Calculated properties

compound & symmetry & system & method & result & expt. \\
\hline
potassium gold bromide K3AuBr2 & I4/mmm & - & r²SCAN+rVV10 shifted to the HSE06 gap & onset of direct absorption at 1 per μm 3.60 eV; computed onset above band gap 0.11 eV; onset of direct absorption at 10 per μm 3.61 eV; direct absorption at 589 nm 0.00 per μm; efficiency of an ideal solar cell 0.5 μm thick by direct absorption 0.9 % & - \\
Tl3Ce2YSe6 & C2/m & - & r²SCAN+rVV10 & net magnetic moment 0.17 μB per atom & - \\
D022-MgAl3 & I4/mmm & - & DFT-r2SCAN & plasma frequency 9.96 eV; rms Fermi velocity 13.4 ×10⁵ m/s; resistivity times mean free path 6.84 ×10⁻¹⁶ Ω m²; lowest plasma frequency 9.88 eV; highest plasma frequency 10.12 eV; resistivity times mean free path along best axis 6.81 ×10⁻¹⁶ Ω m² & - \\
Sc2GeSi & P21/m & - & DFT-r2SCAN & absorption of a small sphere in water (400 to 700 nm) 13 μm²/μm³; absorption of a small sphere in water (700 to 1350 nm) 7.5 μm²/μm³ & - \\
indium telluride In3Te & P4/mmm & - & r²SCAN+rVV10 & bulk modulus 35 GPa & - \\
La2NbIr4Ge3 & P-4m2 & - & DFT-r2SCAN & resistivity times mean free path along worst axis 58.8 ×10⁻¹⁶ Ω m² & - \\
intermetallic VRh4Pt & Cmmm & - & DFT-r2SCAN & bulk modulus 276 GPa & - \\
Yb(IO3)3 & P21/c & - & DFT-r2SCAN & electron density of states mass 26 m_e; effective density of conduction states at 300 K 3.4e+21 per cm³; distance to the next conduction band of its spin 0.00 eV; hole mass 11 m_e; hole mass within layers 14 m_e; hole density of states mass 6.0 m_e & - \\
intermetallic SrAu3Ga5 & Cmcm & - & DFT-r2SCAN & unscreened plasma energy of free electrons 4.18 eV; least unscreened plasma energy over polarisations 3.70 eV; lowest plasmon 12.95 eV; plasmonic quality −ε1/ε2 at 633 nm 0.42; sunlight absorbed by an opaque piece 32 %; daylight through a 10 nm film 17 % & - \\
magnesium chromium vanadium sulfide Mg2Cr3VS8 & R-3m & - & DFT-r2SCAN & effective density of valence states at 300 K 5e+19 per cm³; distance to the next valence band of its spin 0.23 eV; distance to the valence top of the other spin 0.77 eV & - \\
Ti2PbC MAX phase & - & - & DFT-r2SCAN & field gradient Vzz (Ti) 2.64 ×10²¹ V/m²; field gradient's asymmetry (Ti) 0.00; quadrupole coupling size (Ti) 15.7 MHz; highest NQR line (Ti) 3.37 MHz; field gradient Vzz (Pb) -66.1 ×10²¹ V/m²; field gradient's asymmetry (Pb) 0.00 & - \\
silver osmium fluoride Ag3OsF8 & P2 & - & DFT-HSE06 & computed band gap 1.46 eV & - \\
silver rhodium fluoride AgRhF6 & P21/c & - & DFT-r2SCAN & field gradient Vzz (Ag) -14.1 ×10²¹ V/m²; field gradient's asymmetry (Ag) 0.25; field gradient Vzz (Rh) -16.2 ×10²¹ V/m²; field gradient's asymmetry (Rh) 0.39 & - \\
intermetallic Tm6Mn23 & Fm-3m & - & DFT-r2SCAN & mean Bader charge (Tm) 1.25 e; mean Bader charge (Mn) -0.33 e & - \\
Rb2Ba(CO3)2 & R-3m & - & DFT-r2SCAN & mean electron effective mass 0.74 electron masses & - \\
strontium manganese ruthenium arsenide SrMnRuAs2 & I-4m2 & - & DFT-r2SCAN & resistivity times mean free path along worst axis 41.5 ×10⁻¹⁶ Ω m² & - \\
GdTeI & Pmmn & - & r²SCAN+rVV10 & field gradient Vzz (Gd) 3.10 ×10²¹ V/m²; field gradient's asymmetry (Gd) 0.12; quadrupole coupling size (Gd) 95.2 MHz; highest NQR line (Gd) 47.7 MHz; field gradient Vzz (Te) 3.49 ×10²¹ V/m²; field gradient's asymmetry (Te) 0.06 & - \\
intermetallic V8Ga & I4/mmm & - & DFT-r2SCAN & formation energy -0.10 eV per atom & - \\
NaNiAsO4 & R-3 & - & DFT-HSE06 & computed least direct gap 4.75 eV & - \\
titanium chromium gallium carbide Ti4Cr2Ga3C3 & C2/c & - & DFT-r2SCAN & mean Bader charge (Ti) 1.52 e; mean Bader charge (Cr) 0.92 e; mean Bader charge (Ga) -0.78 e; mean Bader charge (C) -1.86 e & - \\
high-temperature clinoenstatite (MgSiO3) & C2/c & - & DFT-HSE06 & computed band gap 6.58 eV & MgSiO3 (enstatite, Pbca): band gap 8.8 eV (300 K, normal-incidence specular reflectance) \\
Gd(NO3)(OH)2 & P21 & - & r²SCAN+rVV10 & mean Bader charge (Gd) 2.25 e; mean Bader charge (N) 0.91 e; mean Bader charge (H) 0.60 e; mean Bader charge (O) -0.87 e & - \\
La5As2O10Br & C2/m & - & DFT-HSE06 & computed least direct gap 4.44 eV; computed band gap with spin-orbit coupling 4.42 eV & - \\
Np2O2Cl4F & C2/m & - & r²SCAN+U & net spin moment (with spin-orbit coupling) 4.79 μB per formula unit & - \\
lanthanum indium silicide La5In2Si & Pbam & - & DFT-r2SCAN & shear modulus 22.2 GPa; Young's modulus 57.0 GPa; Poisson ratio 0.28; density 6.27 g/cm³; hydrostatic bulk modulus 41.5 GPa; universal anisotropy index 0.69 & - \\
lanthanum plutonium oxide La2PuO6 & Immm & - & r²SCAN+U & mean Bader basin volume (La) 17.7 Å³; mean Bader basin volume (Pu) 13.8 Å³; mean Bader basin volume (O) 13.1 Å³ & - \\
intermetallic MgTa4Pt5 & P4/mmm & - & DFT-r2SCAN & nearest neighbours (Mg–Pt) 2.78 Å; nearest neighbours (Ta–Pt) 2.80 Å; nearest neighbours (Pt–Pt) 2.83 Å; nearest neighbours (Ta–Ta) 2.83 Å & - \\
cesium lanthanum yttrium sulfide Cs3LaY2S6 & C2/m & - & r²SCAN+rVV10 & elastic constant (C11) 83.1 GPa; elastic constant (C12) 24.9 GPa; elastic constant (C13) 26.4 GPa; elastic constant (C22) 83.2 GPa; elastic constant (C23) 26.4 GPa; elastic constant (C33) 85.8 GPa & - \\
intermetallic Zr2PdPtGa2 & P-6m2 & - & DFT-r2SCAN & net magnetic moment 0.00 μB per atom & - \\
magnesium manganese phosphide MgMnP & P4/nmm & - & DFT-r2SCAN & elastic constant (C11) 125 GPa; elastic constant (C12) 27.1 GPa; elastic constant (C13) 40.1 GPa; elastic constant (C33) 168 GPa; elastic constant (C44) 62.8 GPa; elastic constant (C66) 50.0 GPa & - \\
strontium palladium antimonide Sr3Pd2Sb3 & Cmcm & Mössbauer hyperfine parameters of 121Sb & r²SCAN+rVV10 & mean isomer shift against InSb 0.89 mm/s & - \\
Ba3BiRuIrO9 & Cc & - & DFT-r2SCAN & electron density of states mass 11 m_e; effective density of conduction states at 300 K 9.4e+20 per cm³; distance to the next conduction band of its spin 0.01 eV; hole mass 6.9 m_e; hole density of states mass 7.9 m_e; effective density of valence states at 300 K 5.6e+20 per cm³ & - \\